DFT results

Task: estimate the harmonic transition-state theory on optB88-vdW//rev-vdW-DF2 result for the elementary step *SiHI3 → *SiI3 + *H on the Ni/Si-terminated (010) facet of NiSi in the cell setting with b < a < c (remark: the same calculation in rev-vdW-DF2 missed its lab check on barriers; an adsorbate has partly split; no saddle was found on the path; a reactant or product has no intact minimum).
Answer: log10 of the reverse reaction rate per site in s⁻¹ at unit coverages and 300 °C 9.8

Task: estimate the r2SCAN with a full core hole result for an O atom (neighbours Ga at 1.80 Å (which has 3 O), Zn at 2.06 Å (4 O), Zn at 2.11 Å (4 O), Zn at 2.16 Å (4 O); 2.41 Å from the defect) at an O vacancy (charge +2; the missing O was bonded to 2 Ga and 1 Zn; nearest metals Ga at 1.9 Å, Zn at 2.2 Å, Zn at 3.3 Å, Zn at 3.5 Å and Zn at 3.5 Å) in amorphous Ga-Zn oxide (Ga:Zn = 1:5) (1 eV broadening, energy scale calibrated to ZnO's measured peak) (remark: not checked against measurements; a learned potential made the glass; includes a lasting rearrangement of the glass).
Answer: O K-edge XANES peak height (absolute cross section, peak 1 of 4) 1.03 Mb, oxygen K-edge photoabsorption cross section at peak 2 of 4 0.84 Mb, O K-edge absorption cross section at the 3rd of 4 peaks 0.59 Mb and σ_peak (O K-edge, peak 4 of 4) 0.44 Mb